one adsorbed nickel atom at a step with a triangular microfacet (B type) on the (111) surface of platinum
functional: RPBE
energy at the lower step edge relative to the terrace: -0.476 eV

one adsorbed platinum atom at a step with a triangular microfacet (B type) on the (0001) surface of ruthenium
functional: GGA-PBEsol
energy at the lower step edge relative to the terrace: -0.850 eV

Zn/V(110), single adatom at a close-packed step
functional: GGA-PBEsol
energy at the lower step edge relative to the terrace: -0.492 eV

isolated Sb adatom at the A-type step (square microfacet) of Pd(111)
functional: GGA-PBEsol
energy at the lower step edge relative to the terrace: -1.003 eV

a single Bi adatom at a B step (with a triangular microfacet) of Hf(0001)
functional: RPBE
remark: the program warned about an electronic state
energy at the lower step edge relative to the terrace: -0.445 eV

isolated Pd adatom at the A-type step (square microfacet) of Ni(111)
functional: RPBE
energy at the lower step edge relative to the terrace: -0.722 eV

Ag/Ir(100), single adatom at a close-packed step
functional: GGA-PBEsol
energy at the lower step edge relative to the terrace: -0.213 eV

a single Ni adatom at an A step (with a square microfacet) of Ti(0001)
functional: RPBE
energy at the lower step edge relative to the terrace: -0.533 eV

isolated Ta adatom at the A-type step (square microfacet) of Os(0001)
functional: r2SCAN+rVV10
energy at the lower step edge relative to the terrace: -1.653 eV

one adsorbed gold atom at a step with a triangular microfacet (B type) on the (0001) surface of zirconium
functional: GGA-PBEsol
energy at the lower step edge relative to the terrace: -0.315 eV

a single Bi adatom at an A step (with a square microfacet) of Re(0001)
functional: RPBE
energy at the lower step edge relative to the terrace: -0.921 eV